First-principles data

Compound; Space group; System; Functional; Remark; Result
CsLaTe2(11-20) slab; R-3m, #166; 7.0 Å thick film; PBEsol; -; ionization energy 3.93 eV
Ag2Au2BaMg6; Amm2, #38; -; vdW-DF3-opt1; -; density of states within about 0.4 eV of the Fermi energy 0.511 states/eV per atom
ordered GaAs0.8Sb0.2; I-4, #82; neutral interstitial arsenic (As_i), 40 atoms per supercell, pure elements as reference; r2SCAN; -; formation energy E_f 3.44 eV
Ag3Cu2Sc; Imm2, #44; -; PBEsol; -; density of states within about 0.4 eV of the Fermi energy 0.535 states/eV per atom
Mo4Rh5Zn(101) slab; P4/mmm, #123; 5.4 Å thick film; HISS; doubtful: it includes the strain energy of another functional's geometry; surface energy 2.90 J/m2
Ag3Cu3Al; R3m; In substituting for Ag (site 3 of 3), 1 in 12; PBEsol; -; substitution energy -0.20 eV
GaInNb2Pd4; Pmmm, #47; -; AM05; -; density of states within about 0.4 eV of the Fermi energy 0.660 states/eV per atom
BaKSb(110) slab; F-43m, #216; 8.6 Å thick film; HISS; -; electron affinity χ 2.18 eV